First-principles data

[r²SCAN+rVV10] freestanding corundum-type Al2O3 (α phase, R-3c) nanosheet with (10-10) faces and a thickness of 4 cation layers, indexing cell: 4.8 × 4.8 × 13.0 Å, adsorbates: none (remark: not checked against measurements; the film left that phase as it relaxed, and what it became depends on the search): ⟨d_M–O⟩ for surface μ_2-O = 1.75 Å, average q_Bader of surface O bound to 2 cations = -1.63 e, ⟨d_M–O⟩ for surface μ_3-O = 1.85 Å, average q_Bader of surface O bound to 3 cations = -1.67 e
[r²SCAN+rVV10//rev-vdW-DF2] the reaction Hacac* → acac* + H* on Al-terminated θ-CuAl2(001), Hacac: acetylacetone (enol), acac: acetylacetonate (remark: not checked against measurements; the surface itself rearranges): reaction energy relative to isolated adsorbed species, without coadsorbate interactions = -0.92 eV
[harmonic transition-state theory on rev-vdW-DF2] decomposition of the SiH adsorbate to H and Si adatoms on silicon-terminated tetragonal MoSi2(112) (remark: this method missed its lab check on barriers; the surface itself rearranges; the saddle is mainly another motion than the bond's breaking): log₁₀ of the forward rate constant k_f (s⁻¹) at 200 °C = 8.8, log₁₀ of the forward rate constant k_f (s⁻¹) at 300 °C = 9.6, log₁₀ of the forward rate constant k_f (s⁻¹) at 400 °C = 10.1
[DFT-LDA] La-doped polar orthorhombic Hf0.5Zr0.5O2 (Pca2₁) with La on 6.25% of cation sites and charge-compensating vacancies on 1.56% of O sites, (111) film, +1% biaxial strain, one Hf15Zr15La2O63 SQS (remark: not checked against measurements): one third of the trace of the static dielectric tensor at fixed strain = 24.9, out-of-plane static dielectric constant at fixed strain = 24.4, mean electronic dielectric constant = 5.29, static relative permittivity ε_r along the long axis a at constant strain = 21.6, κ along b (static, fixed strain) = 26.3, static dielectric constant along the polar c axis at fixed strain = 26.8
[B2GP-PLYP-D3(BJ)//ωB97X-D3(BJ)] the gas-phase ion-pair formation e⁻ + 4-CF3C6H4NH2 → C6H6N⁺ (SMILES Nc1cc[c]cc1) + CF3⁻ + e⁻, parent molecule: 4-(trifluoromethyl)aniline (remark: not checked against measurements): minimum energy thermochemically required for the reaction at 0 K = 10.82 eV
[r2SCAN meta-GGA] baddeleyite (zirconia), Co-for-Zr substitution (Co(Zr)), energetically preferred configuration in each charge state (remark: the supercell may bias an open shell's anisotropy; a doubtful electronic state; not checked against measurements): lowest principal elastic dipole moment at charge 0 (positive sign: defect expands the lattice) = -9.4 eV, second-largest principal component of the elastic dipole tensor for charge state 0 (positive if the defect expands the lattice) = -5.1 eV, elastic dipole tensor, max. principal value (q = 0, > 0 for expansion) = -2.0 eV
[HSE06 hybrid DFT] rutile germanium dioxide, N-for-O substitution (N(O)), charge +2, spin 1/2, about C1 symmetry, nucleus: Ge with 5 O at 1.83 to 1.91 Å and 1 N at 2.04 Å, 2.04 Å from the atom with the most spin (remark: this charge is never the stable one; the isotropic part lacks core polarization): smallest-magnitude principal value of the ⁷³Ge hyperfine tensor = 7.83 MHz, intermediate-magnitude principal value of the ⁷³Ge hyperfine tensor = 7.88 MHz, principal component of A(⁷³Ge) with the largest absolute value = 8.45 MHz
[LAK] Ca3Ni4Ga4 in I-43m, no. 217, r2SCAN-optimized geometry: ρ₀λ product (constant mean free path approximation) = 22.4 ×10⁻¹⁶ Ω m²
[transition-state theory on HSE06-D3(BJ)//r²SCAN+rVV10] AlN(0001), with NH2 on three in four of the top Al atoms and NH3 on the rest, reaction Hacac → C5H7O2* + H* (Hacac = acetylacetone (enol)), 1.00 nm² cell, gas at 10 Pa (remark: r2SCAN+rVV10 missed its lab check on sticking probabilities; from a constrained structure, not a true saddle; the polar slab has an unscreened field; with estimated vibrations): Arrhenius activation energy referenced to the adsorbed state at 250 °C = 0.63 eV, log10 of the surface reaction rate constant relative to the adsorbed state, k in s⁻¹, T = 250 °C = 6.8, log10 of the reverse rate constant in s⁻¹ at 250 °C = 7.2, log10 of the gross forward rate per site in s⁻¹ at 250 °C, not corrected for the reverse reaction = -1.1
[rev-vdW-DF2] molybdenum (111) substrate carrying an adsorbed layer of atomic bromine, simulation cell of 1.2 nm² in the surface plane: eΦ at an adsorbate coverage of 6.7 per nm² = 4.82 eV, Bader net charge per adsorbed species (mean) at 6.7/nm² = -0.50 e, eΦ at an adsorbate coverage of 7.5 per nm² = 4.88 eV, Bader net charge per adsorbed species (mean) at 7.5/nm² = -0.49 e, eΦ at an adsorbate coverage of 9.2 per nm² = 5.51 eV, Bader net charge per adsorbed species (mean) at 9.2/nm² = -0.45 e
[r²SCAN+rVV10//rev-vdW-DF2] dissociation of adsorbed CH3CH(CH3)NCHCNCH(CH3)CH3 into adsorbed CH3CH(CH3)NCHC and CH3CH(CH3)N on the Si-terminated CoSi2(111) surface (remark: the same calculation in rev-vdW-DF2 missed its lab check): activation energy (E_a) relative to the adsorbed reactant state = 1.31 eV
[ωB97M-V/C-PCM//B3LYP-D4] aqueous cleavage of the Si-O bond of Si(OH)-O at a corner of the cube Si8O12, whose other corners bear H (a cluster model of SiO2) by HF with H3O⁺, with 3 extra water molecules treated explicitly, 1 mol L⁻¹ preassembled etchant, via an associative pathway (remark: this method missed its lab check; the change with temperature is unreliable): log10(k_Eyring/s⁻¹) per bond at 80 °C with 1 mol/L pre-associated etchant = -2.7